Calculated properties

In4SnO7 (space group Pmn2_1) by r²SCAN => ρ_calc 5.35 g/cm3, decomposition energy ΔEd (compound minus competing phases) 269 meV atom⁻¹, cohesive energy 4.24 eV atom⁻¹
HgNO3 (space group P2_1) by r2SCAN+rVV10 => ρ_calc 5.97 g/cm3, decomposition energy ΔEd (compound minus competing phases) 25 meV atom⁻¹, cohesive energy 3.19 eV atom⁻¹